Calculated properties

* orthorhombic AgFr$_{2}$NbS$_{4}$ [Fddd]: r2SCAN+rVV10 Bader partial charge averaged over Fr sites 0.84 e, Bader partial charge averaged over Ag sites 0.33 e, Bader partial charge averaged over Nb sites 1.88 e, Bader partial charge averaged over S sites -0.97 e
* Ca2MgZn3Si4 [P-4m2]: r2SCAN reflectivity (450 nm) 54 %, reflectivity (550 nm) 47 %, reflectivity (633 nm) 46 %, reflectivity (650 nm) 45 %